{"formula": "ordered Zn0.5Cd0.5GePAs", "sg": "C2, no. 5", "xc": "r2SCAN", "conduction-band effective mass [m_e]": 0.07}
{"formula": "ordered Ba0.8Sr0.2O", "sg": "I4/m, no. 87", "xc": "HSE06", "ΔH_f [eV/atom]": -2.6}